{"compound": "hexagonal Ga2Y(11-20) surface", "space_group": "P6/mmm", "system": "12.7 Å thick film", "method": "SevenNet-0 (machine-learned potential)", "surface energy γ [J/m2]": 1.07}
{"compound": "trigonal CuAgCl2(11-20) surface", "space_group": "P3m1", "system": "3.9 Å thick film", "method": "DFT (PBE)", "surface energy γ [J/m2]": 0.03}
{"compound": "trigonal AlGaP2(11-20) surface", "space_group": "P3m1", "system": "7.7 Å thick film", "method": "TPSS", "remark": "doubtful: it includes the strain energy of another functional's geometry", "surface energy γ [J/m2]": 0.73}
{"compound": "cubic CoAl2Ru(110) surface", "space_group": "Fm-3m", "system": "4.1 Å thick film", "method": "DFT (PBE)", "remark": "doubtful: it includes the strain energy of another functional's geometry", "surface energy γ [J/m2]": 2.34}
{"compound": "cubic AlZr3(111) surface", "space_group": "Pm-3m", "system": "5.0 Å thick film", "method": "DFT-LDA", "remark": "doubtful: it includes the strain energy of another functional's geometry", "surface energy γ [J/m2]": 1.90}
{"compound": "trigonal Sn2GeSeTe2(11-20) surface", "space_group": "P3m1", "system": "8.7 Å thick film", "method": "r2SCAN meta-GGA", "remark": "doubtful: it includes the strain energy of another functional's geometry", "surface energy γ [J/m2]": 0.21}
{"compound": "tetragonal tetrapalladium sulfide(001) surface", "space_group": "P-42_1c", "system": "8.3 Å thick film", "method": "PET-MAD-S 1.6 (machine-learned potential)", "surface energy γ [J/m2]": 1.41}
{"compound": "chalcopyrite copper gallium disulfide(110) surface", "space_group": "I-42d", "system": "7.5 Å thick film", "method": "DFT (PBE)", "remark": "doubtful: it includes the strain energy of another functional's geometry", "surface energy γ [J/m2]": 0.42}
{"compound": "In3Al2P4Sb", "space_group": "Cm", "system": "(010) surface, 6.2 Å film", "method": "PET-OMat-S+D3(BJ) (machine-learned potential)", "surface energy γ [J/m2]": 0.83}
{"compound": "MnP-type platinum silicide(010) surface", "system": "7.2 Å thick film", "method": "PET-OMat-S (machine-learned potential)", "surface energy γ [J/m2]": 1.39}
{"compound": "hexagonal titanium(II) sulfide(11-20) surface", "space_group": "P-6m2", "system": "8.2 Å thick film", "method": "optB88-vdW", "remark": "doubtful: it includes the strain energy of another functional's geometry", "surface energy γ [J/m2]": 1.85}
{"compound": "ThCr2Si2-type Pd2BaAs2(100) surface", "space_group": "I4/mmm", "system": "4.5 Å thick film", "method": "DFT (PBEsol)", "surface energy γ [J/m2]": 0.72}
{"compound": "PbCdTe2", "space_group": "R-3m", "system": "(11-20) surface, 6.6 Å film", "method": "DFT (PBEsol)", "surface energy γ [J/m2]": 0.44}
{"compound": "tetragonal GeSc2Te4(100) surface", "space_group": "I-4m2", "system": "11.7 Å thick film", "method": "DFT (PBEsol)", "surface energy γ [J/m2]": 0.30}
{"compound": "CrB-type calcium monosilicide(001) surface", "system": "5.8 Å thick film", "method": "DFT (PBE)", "surface energy γ [J/m2]": 0.95}
{"compound": "orthorhombic AgAs2(001) surface", "space_group": "Pnnm", "system": "11.3 Å thick film", "method": "DFT (PBEsol)", "remark": "doubtful: it includes the strain energy of another functional's geometry", "surface energy γ [J/m2]": 0.77}